Task: estimate the harmonic transition-state theory on rev-vdW-DF2 result for the surface reaction Rh(CH3CH(CH2)CH3)Cl2(ads) → RhCl2(ads) + CH3CH(CH2)CH3(ads) on RhAl(110) with mixed Al/Rh termination (remark: this method missed its lab check on barriers).
Answer: log10 of the forward rate constant in s⁻¹ at 200 °C 5.0, log10 of the forward rate constant in s⁻¹ at 300 °C 6.4, log10 of the forward rate constant in s⁻¹ at 400 °C 7.3 and log10 of the site-normalized backward rate constant in s⁻¹ at unit coverages, 300 °C 4.3

Q: What does DD-PBE0 + transition-state theory with r2SCAN prefactors give for interstitial H in amorphous In-Ga-Zn oxide (In:Ga:Zn = 5:1:3) (168-atom sample no. 2) (remark: a learned potential made the glass; the activation energy is too high, to judge by measurements)?
A: The Ea(D) of the defect (q = +1, 100–400 °C) is 1.64 eV and the log₁₀(D₀ / cm² s⁻¹) for charge state +1, 100–400 °C is -0.1.

Task: estimate the DFT-HSE06 result for interstitial H near the strained-Si0.5Ge0.5/Si(001) interface (pseudomorphic) (6.8 Å into the Si from interface 1, bonded to 2 Si at charge +1, bonded to 1 Si at charge -1) (remark: one site in one model; a metastable level; this method missed its lab check).
Answer: Franck–Condon (vertical) charge transition level, +1 → 0, above the Si0.5Ge0.5 valence band edge 0.45 eV, lattice relaxation energy following the vertical +1 → 0 transition 0.04 eV, Franck–Condon (vertical) charge transition level, 0 → +1, above the Si0.5Ge0.5 valence band edge 0.36 eV, lattice relaxation energy following the vertical 0 → +1 transition 0.04 eV and ΔQ (+1/0) 0.8 amu^½ Å

Task: estimate the DFT-r2SCAN result for a Ga atom (bonded to 4 O; 3.77 Å from the defect) at an O vacancy (charge +2; the missing O was bonded to 3 In; nearest metals In at 1.9 Å, In at 2.3 Å, In at 2.4 Å, In at 3.1 Å and Ga at 3.2 Å) in amorphous indium gallium oxide with an atomic In:Ga ratio of 1:1 (remark: such values missed their lab check; a learned potential made the glass; the sign means little, as η is near 1).
Answer: gallium-71 quadrupolar coupling C_Q 8.6 MHz and EFG asymmetry parameter η 0.97

Q: What does DFT-r2SCAN give for an O atom (bonded to 3 In and 1 Zn; 3.19 Å from the defect) at an O vacancy holding one H (charge +1; as H on metal; the missing O was bonded to 2 Ga and 1 Zn; nearest metals Ga at 1.8 Å, Zn at 1.8 Å, Ga at 2.9 Å, Zn at 3.8 Å and Ga at 3.9 Å) in amorphous InGaZnO4 (remark: not checked against measurements; a learned potential made the glass; without the cell's charged background, about 0.2 eV higher per unit of positive charge; with the core hole its sign may differ)?
A: The initial-state O 1s core-level shift (CLS) from the mean O binding energy in the defect-free film is 0.38 eV and the O 1s BE shift (initial state only, same atom, defective minus pristine) is 0.08 eV.

Q: What does RPBE at r2SCAN's lattice give for nitrogen at an interstitial site (N_i) in m-HfO2 (charge +3, C1 symmetry, local vibrational mode: the 3rd highest of 3) (remark: its lab check passed, but had no case like this)?
A: The harmonic frequency is 852 cm-1.

Task: estimate the ωB97X-D3(BJ) result for gaseous SnH2Br⁺ (singlet, cation of: bromodihydridotin).
Answer: centre-to-ligand Sn–H distance 1.677 Å, Sn–Br distance 2.358 Å, minimum bond angle θ(Br–Sn–H) 116 degrees, maximum Br-Sn-H angle 117 degrees and angle between two Sn–H bonds 127 degrees

Task: estimate the PBE0-D3(BJ)//ωB97X-D3(BJ) result for Cl-atom loss on electron ionization of gaseous SiClBr3 (products: SiBr3⁺ + Cl + 2 e⁻) (remark: not checked against measurements).
Answer: thermochemical threshold at 0 K 12.06 eV

Q: What does r2SCAN+rVV10 with HSE06 band edges give for copper incorporated on the tungsten sublattice (Cu_W) in tungstenite (WS2) in P6_3/mmc, hexagonal (dopant-favourable growth limit, (Δμ_Cu, Δμ_W) = (-0.49, -2.59) eV with respect to the elements) (remark: a lower state may be missing; not checked against measurements)?
A: The formation energy at the VBM for charge state -2 is 5.39 eV and the formation energy at the VBM for charge state -3 is 7.11 eV.

Q: What does r2SCAN+rVV10 give for the etch step (*Ge)3GeCl + Cl(g) → (*Ge)2GeCl2 + *Ge• (Cl• breaking the Ge-Ge back bond) on Cl-terminated Ge(111) with one Cl per top-layer Ge atom (1.25 nm² slab cell) (remark: not checked against measurements; its electronic state is in doubt; other bonds change too; without the halogen atom's spin-orbit coupling)?
A: The E(product) − E(separated reactants) is -0.05 eV.

Q: What does DFT-r2SCAN give for ruthenium diffusion by exchange with a vacancy in cubic TiN in Fm-3m, cubic (N sublattice, paired with V_N, rich limits at the elemental references or the onset of spontaneous vacancy formation, other compounds not considered) (remark: this method missed its lab check; diffusion in real samples may be far faster)?
A: The Q with thermal equilibrium vacancies (Ti-rich limit) is 2.75 eV and the Q with thermal equilibrium vacancies (N-rich limit) is 4.96 eV.

Q: What does rev-vdW-DF2 give for an ordered monolayer of the aminosilane C22H49NSi (O-H* + R-SiMe2(NMe2) → O-SiMe2R* + HNMe2, R = octadecyl) on 4H-SiC(0001), with one OH on each top Si atom (molecules packed at 2.44 per nm², 1 to a cell) (remark: this kind of calculation missed its lab check; on the hexagonally stacked one of this polytype's two terraces; such changes were mostly too negative)?
A: The coating-induced work function change Δφ from the vacuum level shift under flat-band conditions is -0.18 eV.

Q: What does LAK + Landauer transport give for Ti substituting for Cu at the (211) twin boundary in θ-CuAl2 (GB solute coverage = 1.36 atoms nm⁻²) (remark: the same calculation in r2SCAN missed its lab check on pure metals' clean boundaries; may include another fault beside the boundary; a lower, rearranged form isn't counted; may not be converged)?
A: The additional specific resistance due to the solute is 0.13 fΩ m², the resistance–area product (RA) is 1.08 fΩ m², the mean electron reflectance is 50.1 % and the Landauer conductance per unit cross-sectional area is 0.4649 ×10¹⁵ S/m².

Task: estimate the r2SCAN+rVV10 result for one Ta atom on free-standing monolayer 1T-HfS2 with two S vacancies, one in each face and as close as they can be (remark: not checked against measurements).
Answer: ΔE‡ for passage through the sheet, relative to the landing site 1.89 eV

Q: What does harmonic transition-state theory on RPBE//rev-vdW-DF2 give for the reaction RhCp(CO)2* → Rh(cyclo[CCHCHCHCH])(CO)2* + H* on Rh(111) precovered with 5.7 NH per nm² (slab cell with a surface area of 1.57 nm²) (remark: may be too fast, as any rise to the separated fragments isn't counted)?
A: The log10 of the forward rate constant in s⁻¹ at 200 °C is -3.2, the log10 of the forward rate constant in s⁻¹ at 300 °C is -0.4, the log10 of the forward rate constant in s⁻¹ at 400 °C is 1.5 and the common logarithm of the reaction probability per surface collision from the gas phase at 300 °C, layer blocking not included is -15.0.

Q: What does DFT-r2SCAN give for an O atom (bonded to 2 Ga and 1 Zn; to 1 In and 2 Zn without the defect; 3.52 Å from the defect) at interstitial H (charge -1; as a hydroxyl; nearest metals Ga at 2.3 Å, In at 2.4 Å, Ga at 2.6 Å, Zn at 2.6 Å and In at 2.6 Å) in amorphous multicomponent oxide with In, Ga and Zn cations in a mole ratio of 1:2:1 (remark: such values missed their lab check; a learned potential made the glass; metals trap two of the electrons, and in HSE06 such forms are almost never as stable as charge +1; includes a lasting rearrangement of the glass)?
A: The C_Q (e²qQ/h) of ¹⁷O is 5.26 MHz and the EFG asymmetry parameter η is 0.32.

Task: estimate the HSE06 + Boltzmann transport with a constant mean free path result for Zr2NiP in P21/m (r2SCAN structure, axes b < a < c) (remark: the same calculation in r2SCAN missed its lab check; so anisotropic that a polycrystal's value can lie far from the mean).
Answer: ordinary Hall coefficient R0 in the weak-field limit at 295 K, averaged over directions (negative for electron-like carriers) 0.479 ×10⁻¹⁰ m³/C

Q: What does rev-vdW-DF2 on r2SCAN+rVV10 geometries give for single Ti atom on freestanding 1H-MoSe2 monolayer with two adjacent Se column vacancies (four Se atoms missing) (remark: the same calculation in r2SCAN+rVV10 missed its lab check)?
A: The −ΔE_ads at the most stable site, relative to the free atom is 5.79 eV, the ETS − E_free atom for penetration through the sheet is -4.98 eV, the energy at the most stable site relative to an adatom on the pristine sheet is -3.62 eV and the energy difference between the penetration transition state and an adatom on the pristine sheet, positive if the transition state is higher is -2.81 eV.

Task: estimate the transition-state theory on optB88-vdW//r2SCAN+rVV10 result for the reaction Zr(NMe2)4 → C8H23N4Zr* + H* (by C-H scission; Zr(NMe2)4 = tetrakis(dimethylamido)zirconium) at a full inhibitor layer of acetic acid (bound by AcOH → C2H3O2* + ½ H2; 6.7 per nm²) on bare copper(111) (1.48 nm² supercell, gas pressure 10 Pa) (remark: not checked against measurements; an unconfirmed saddle; the inhibitors move aside, over an unknown barrier; with estimated vibrations).
Answer: Arrhenius activation energy of the surface reaction starting from the adsorbed state at 250 °C 1.09 eV, log10 k_fwd (k_fwd in s⁻¹, adsorbed reactant) at 250 °C 0.2, log10 of the reverse rate constant in s⁻¹ at 250 °C 5.1 and log10 of the reactive uptake coefficient at 250 °C -12.4

Task: estimate the PBE0-D3(BJ)//ωB97X-D3(BJ) result for gaseous SiHF2Br (name: bromodifluorosilane).
Answer: vertical ionisation energy (VIE) 11.62 eV and adiabatic ionization energy 11.13 eV

Task: estimate the DD-PBE0 result for an O vacancy with two H inside, in amorphous InGaO (cation ratio In:Ga = 1:5) (remark: a learned potential made the glass; not checked against measurements).
Answer: transition energy E(+2/0), standard deviation over sites 0.23 eV and standard deviation among sites of the charge-state transition level (+2/0), after any energetically downhill hop in either charge state 0.25 eV

Task: estimate the transition-state theory on optB88-vdW//r2SCAN+rVV10 result for the reaction HfCp(NMe2)3 → Hf(C5H5)(NMe2)2* + NMe2* (HfCp(NMe2)3 = (cyclopentadienyl)tris(dimethylamido)hafnium) at a full inhibitor layer of benzaldehyde (bound by benzaldehyde → C7H5O* + ½ H2; 2.5 per nm²), less one molecule per cell, on bare ruthenium(0001) (1.57 nm² supercell, gas pressure 10 Pa) (remark: not checked against measurements; the product can fall back, so it assumes a further step that takes 1 s; with estimated vibrations).
Answer: log10 of the net rate per site in s⁻¹ at 150 °C, ignoring competing reactions -22.7, log10 of the net rate per site in s⁻¹ at 250 °C, ignoring competing reactions -22.3 and log10 of the net rate per site in s⁻¹ at 350 °C, ignoring competing reactions -22.0

Task: estimate the harmonic transition-state theory on RPBE//rev-vdW-DF2 result for breakdown of SiBr(CH3)3 already adsorbed on molybdenum (110) into SiBr(CH3)2* and CH3* (remark: the path may rise further; only an estimate, as no saddle converged; further bonds break past the saddle; the reactant is unbound in this method, so this means little).
Answer: log10 of the forward rate constant in s⁻¹ at 200 °C 0.4, log10 of the forward rate constant in s⁻¹ at 300 °C 2.6 and log10 of the forward rate constant in s⁻¹ at 400 °C 4.2

Task: estimate the BEEF-vdW on rescaled rev-vdW-DF2 geometries result for oxygen ingress at the Ni/Si-terminated (111) face of NiSi (axes b < a < c, the most weakly bound atom of an adsorbed layer of 5.2 O atoms/nm² (4 per cell), with the others left on the surface, from its most stable site on the surface to that up to 2.15 Å deep) (remark: not checked against measurements; the layer reconstructs the surface, and other reconstructions may be lower; the saddle leads to a state with a displaced host atom).
Answer: zero-point-exclusive overall barrier height 2.13 eV

Q: What does r2SCAN+rVV10 give for one H2 molecule in a-SiOₓ (x = 1.75, Si40O70 model) (at rest in the lowest-energy site of one cell, centered 3.14 Å from the nearest atom of the pristine glass, shortest contact H–O 2.94 Å) (remark: the glass is a bond-switching model)?
A: The guest harm. vib. freq. (highest, glass fixed) is 4350 cm-1, the 2nd highest harmonic normal-mode frequency of the gas species with the glass network fixed is 240 cm-1, the ω_harm of the guest (3rd highest mode, fixed host) is 180 cm-1 and the guest harm. vib. freq. (4th highest, glass fixed) is 140 cm-1.

Task: estimate the RPBE result for cubic Si in Fd-3m, cubic (constant hydrostatic P = 4 GPa, tension ∥ [100], other σij relaxed, σ and ε referenced to the state under P alone).
Answer: true tensile stress at 1% strain 1.28 GPa, true tensile stress at 2.5% strain 3.25 GPa, true tensile stress at 5% strain 6.66 GPa, true tensile stress at 7.5% strain 10.2 GPa, true tensile stress at 10% strain 13.7 GPa and true tensile stress at 12.5% strain 17.2 GPa

Q: What does rev-vdW-DF2 give for P-for-Se substitution in suspended single-layer SnSe with puckered (phosphorene-like) structure (remark: depends on the cell's size; not checked against measurements)?
A: The formation energy when neutral (from black P and solid Se) is 1.49 eV.

Task: estimate the transition-state theory on ωB97M(2)//PBE0-D3(BJ) result for the gas-phase reaction InH2Br → InH + HBr (remark: not checked against measurements).
Answer: log10 of the high-pressure-limit unimolecular rate constant k∞ in s⁻¹ at 200 °C -7.5, log10 of the high-pressure-limit unimolecular rate constant k∞ in s⁻¹ at 300 °C -3.8 and log10 of the high-pressure-limit unimolecular rate constant k∞ in s⁻¹ at 400 °C -1.2

Q: What does RPBE on rescaled r2SCAN geometries give for an isolated [100] wire in vacuum, 0.58 nm in diameter, of cubic AlRu in Pm-3m, cubic (6 atoms/cell, cell formula Al3Ru3) (remark: not checked against measurements)?
A: The excess energy with respect to bulk at 0 K is 1.396 eV/atom and the excess energy per unit nominal surface area at 0 K is 2.40 J m⁻².

Task: estimate the PBEsol ΔSCF on HSE06 geometries result for a Si atom (bonded to 4 Si at 2.34 to 2.41 Å; 1.7 Å into the Si from the interface) in a stack of (001)Si/Al2O3 structure (remark: atoms' shifts narrowly missed their lab check; one small model of the interface; the frozen core made Si's shifts 12% too large in test molecules).
Answer: ΔEB(Si 2p) referenced to the average line position inside the silicon -0.17 eV, initial-state component of the Si 2p chemical shift from the mean peak position inside the silicon -0.20 eV and core-hole screening contribution to the Si 2p shift with respect to the average line inside the elemental silicon 0.03 eV

Task: estimate the B2GP-PLYP-D3(BJ)//ωB97X-D3(BJ) result for the EI fragmentation InH(OH2) + e⁻ → [H2O]⁺ + InH + 2e⁻ (gas phase) (remark: not checked against measurements).
Answer: thermochemical threshold at 0 K 12.74 eV

Q: What does PBEsol on r2SCAN geometries give for an extra Ru atom in amorphous GeSe2 (charge 0, mean over cells) (remark: not checked against measurements; a learned potential made the glass; a saddle is unconfirmed; the guest binds to a flaw of the glass in some cells; a lower path may be missing)?
A: The barrier to diffuse 10 Å from its lowest-energy site is 2.84 eV.